Simulation summary

crystal & symmetry & system & functional & remark & result \\
\hline
Al2O3 on As-terminated In0.5Ga0.5As(001) & - & Al atom (bonded to 4 O at 1.72 to 1.84 Å; bonded to the added O; 1.0 Å into the amorphous Al2O3 from the interface) at an As dangling bond (backed by one Al, one Ga and one In) with O in place of the As (charge 0; 0.7 Å into the In0.5Ga0.5As from the interface) in a stack & r2SCAN ΔSCF on HSE06 geometries & atoms' shifts narrowly missed their lab check; one small model of the interface; the alloy is an ordered stand-in; the frozen core made Al's shifts 12% off in test molecules & core-level Al 2p binding-energy shift (relative to the same atom without the defect) -0.21 eV \\
wurtzite aluminium nitride & - & defect pair of an yttrium substitutional on aluminum and a vacant nitrogen site, charge +3, atom: Al with 4 N at 1.83 to 2.10 Å and 3 Al at 2.60 Å, 2.7 Å from the defect & PBEsol ΔSCF on r2SCAN geometries & such values missed their lab check, which had only other elements & core-level Al 2p binding-energy shift (relative to the perfect crystal) 1.67 eV \\
amorphous InGaZnO$_{4}$ with an amorphous Al$_{2}$O$_{3}$ overlayer & - & Al atom (bonded to 4 O at 1.74 to 2.15 Å and 1 S at 2.35 Å; bonded to the added S; 3.3 Å into the amorphous Al2O3 from the interface) at an O vacancy with added S (charge +2; 5.6 Å into the amorphous Al2O3 from the interface) in a stack & r2SCAN ΔSCF on HSE06 geometries & atoms' shifts narrowly missed their lab check; one small model of the interface; includes a wider rearrangement of the stack; the frozen core made Al's shifts 12% off in test molecules & core-level Al 2p binding-energy shift (relative to the same atom without the defect) 0.69 eV \\
amorphous-Al$_{2}$O$_{3}$/β-Ga$_{2}$O$_{3}$($\bar{2}$01) stack & - & Al atom (bonded to 4 O at 1.78 to 1.91 Å and 1 Al at 2.75 Å; 1.8 Å from the defect's centre; 4.0 Å into the amorphous Al2O3 from the interface) at an O vacancy (charge 0; 2.6 Å into the amorphous Al2O3 from the interface) in a stack & HSE06 ΔSCF & atoms' shifts narrowly missed their lab check; one small model of the interface; the glass has partly ordered; the frozen core made Al's shifts 12% off in test molecules & core-level Al 2p binding-energy shift (relative to the mean line inside the amorphous Al2O3 without the defect) -0.55 eV \\
rhombohedral LaAlO3 & R-3c & Sn on Al's site, charge -1, atom: Al with 6 O at 1.79 to 1.94 Å, 3.7 Å from the defect & PBEsol ΔSCF on r2SCAN geometries & such values missed their lab check, which had only other elements & core-level Al 2p binding-energy shift (relative to the perfect crystal) -0.37 eV \\
corundum (aluminum(III) oxide) & - & defect pair of a fluorine substitutional on oxygen and an yttrium substitutional on aluminum, charge -1, atom: Al with 1 F at 1.72 Å and 5 O at 1.85 to 1.97 Å, 1.7 Å from the defect & HSE06 ΔSCF on r2SCAN geometries & such values missed their lab check, which had only other elements & core-level Al 2p binding-energy shift (relative to the perfect crystal) -0.35 eV \\
amorphous Al2O3 between Mo(110) electrodes with 6.2 more O per nm² & - & Al atom (bonded to 4 O at 1.78 to 1.90 Å and 1 Mo at 3.14 Å; 2.2 Å from the defect's centre; 2.4 Å into the amorphous Al2O3 from the electrode's outer plane) at an O vacancy (1.2 Å outside the electrode's outer plane) in a stack & LAK ΔSCF on r2SCAN geometries & atoms' shifts narrowly missed their lab check; one small model of the interface; the stack has a lower, rebuilt form; the shift's zero is unsure by a few tenths of an eV; the frozen core made Al's shifts 12% off in test molecules & core-level Al 2p binding-energy shift (relative to the mean line 3 to 5.5 Å from the metal in the amorphous Al2O3 without the defect) -1.18 eV \\
Al2O3 on Si(001) & - & Al atom (bonded to 4 O at 1.73 to 1.86 Å; 4.3 Å from the defect's centre; 3.2 Å into the amorphous Al2O3 from the interface) at a Si dangling bond (backed by two Si and one O) (charge -1; 0.6 Å into the Si from the interface) in a stack & HSE06 ΔSCF & atoms' shifts narrowly missed their lab check; one small model of the interface; the frozen core made Al's shifts 12% off in test molecules & core-level Al 2p binding-energy shift (relative to the same atom without the defect) -0.13 eV \\
zinc-blende aluminium arsenide & - & defect pair of a vacant aluminum site and the hydrogen interstitial, charge -2, atom: Al with 4 As at 2.41 to 2.49 Å, 3.9 Å from the defect & PBEsol ΔSCF on r2SCAN geometries & such values missed their lab check, which had only other elements; one k-point can split like atoms by about 0.3 eV & core-level Al 2p binding-energy shift (relative to the perfect crystal) -0.73 eV \\
amorphous In$_{3}$GaZn$_{2}$O$_{8}$ with an amorphous Al$_{2}$O$_{3}$ overlayer & - & Al atom (bonded to 5 O at 1.85 to 1.91 Å; 2.4 Å from the defect's centre; 0.7 Å into the amorphous Al2O3 from the interface) at an O vacancy (charge +2; 0.4 Å into the amorphous Al2O3 from the interface) in a stack & PBEsol ΔSCF on HSE06 geometries & atoms' shifts narrowly missed their lab check; one small model of the interface; includes a wider rearrangement of the stack; the frozen core made Al's shifts 12% off in test molecules & core-level Al 2p binding-energy shift (relative to the same atom without the defect) 0.47 eV; initial-state part of the Al 2p shift (relative to the same atom without the defect) 0.47 eV; final-state (screening) part of the Al 2p shift (relative to the same atom without the defect) 0.00 eV \\
ordered Hf$_{0.5}$Zr$_{0.5}$O$_{2}$ & Pc & defect pair of an aluminum substitutional on hafnium and a silicon substitutional on hafnium, polar orthorhombic phase, Hf and Zr in alternate (001) planes, charge -1, atom: Al with 6 O at 1.88 to 2.01 Å, part of the defect & r2SCAN ΔSCF & such values missed their lab check, which had only other elements & core-level Al 2p binding-energy shift (relative to Al on Hf's site at charge -1) -0.16 eV; initial-state part of the Al 2p shift (relative to Al on Hf's site at charge -1) -0.21 eV; final-state (screening) part of the Al 2p shift (relative to Al on Hf's site at charge -1) 0.05 eV \\
Al2O3 on Al0.25Ga0.75N(0001) & - & Al atom (bonded to 4 N at 1.89 to 1.92 Å; 3.7 Å from the defect's centre; 4.1 Å into the Al0.25Ga0.75N from the interface at the N face (000-1) of Al0.25Ga0.75N) at interstitial H (charge +1; 5.4 Å into the Al0.25Ga0.75N from the interface at the N face (000-1) of Al0.25Ga0.75N) in a stack & HSE06 ΔSCF & atoms' shifts narrowly missed their lab check; one small model of the interface; the glass has partly ordered; the frozen core made Al's shifts 12% off in test molecules & core-level Al 2p binding-energy shift (relative to the mean line inside the Al0.25Ga0.75N without the defect) 0.45 eV \\
Si$_{3}$N$_{4}$ on polar Al$_{0.25}$Ga$_{0.75}$N surfaces & - & Al atom (bonded to 4 N at 1.88 to 1.91 Å; 4.5 Å from the defect's centre; 5.8 Å into the Al0.25Ga0.75N from the interface at the metal face (0001) of Al0.25Ga0.75N) at interstitial H (charge +1; 3.9 Å into the Al0.25Ga0.75N from the interface at the metal face (0001) of Al0.25Ga0.75N) in a stack & PBEsol ΔSCF on HSE06 geometries & atoms' shifts narrowly missed their lab check; one small model of the interface; the frozen core made Al's shifts 12% off in test molecules & core-level Al 2p binding-energy shift (relative to the mean line inside the Al0.25Ga0.75N without the defect) 0.23 eV; initial-state part of the Al 2p shift (relative to the mean line inside the Al0.25Ga0.75N without the defect) 0.26 eV; final-state (screening) part of the Al 2p shift (relative to the mean line inside the Al0.25Ga0.75N without the defect) -0.03 eV \\
monoclinic hafnium(IV) oxide & - & defect pair of an aluminum substitutional on hafnium and the copper interstitial, charge 0, atom: Al with 5 O at 1.79 to 2.04 Å and 1 Cu at 2.42 Å, part of the defect & HSE06 ΔSCF on r2SCAN geometries & such values missed their lab check, which had only other elements & core-level Al 2p binding-energy shift (relative to Al on Hf's site at charge -1) 0.01 eV \\
amorphous HfO2 on amorphous Al2O3 & - & Al atom (bonded to 5 O at 1.74 to 2.03 Å; 3.1 Å from the defect's centre; 0.9 Å into the amorphous Al2O3 from the interface) at an O vacancy with added H (charge +1; 0.5 Å into the amorphous HfO2 from the interface) in a stack & HSE06 ΔSCF & atoms' shifts narrowly missed their lab check; one small model of the interface; includes a wider rearrangement of the stack; atoms move off their sites; the frozen core made Al's shifts 12% off in test molecules & core-level Al 2p binding-energy shift (relative to the mean line inside the amorphous Al2O3 without the defect) -0.23 eV \\
zircon (ZrSiO$_{4}$) & - & defect pair of an aluminum substitutional on silicon and a phosphorus substitutional on silicon, charge 0, atom: Al with 4 O at 1.72 to 1.73 Å, part of the defect & PBEsol ΔSCF on r2SCAN geometries & such values missed their lab check, which had only other elements & core-level Al 2p binding-energy shift (relative to Al on Si's site at charge -1) 0.26 eV \\
zircon-type hafnium(IV) silicate & - & defect pair of an aluminum substitutional on silicon and a titanium substitutional on hafnium, charge -1, atom: Al with 4 O at 1.72 to 1.75 Å, part of the defect & HSE06 ΔSCF on r2SCAN geometries & such values missed their lab check, which had only other elements & core-level Al 2p binding-energy shift (relative to Al on Si's site at charge -1) 0.19 eV \\
MgO & Fm-3m & Al on Mg's site next to Na on Mg's site, charge 0, atom: Al with 6 O at 1.94 to 2.01 Å, part of the defect & HSE06 ΔSCF on r2SCAN geometries & such values missed their lab check, which had only other elements & core-level Al 2p binding-energy shift (relative to Al on Mg's site at charge +1) -0.41 eV \\
diamond cubic elemental silicon & Fd$\bar{3}$m & defect pair of substitutional aluminum and the nickel interstitial, charge -1, atom: Al with 4 Si at 2.38 to 2.48 Å and 1 Ni at 2.39 Å, part of the defect & PBEsol ΔSCF on r2SCAN geometries & such values missed their lab check, which had only other elements; one k-point can split like atoms by about 0.3 eV & core-level Al 2p binding-energy shift (relative to Al on Si's site at charge -1) 0.10 eV \\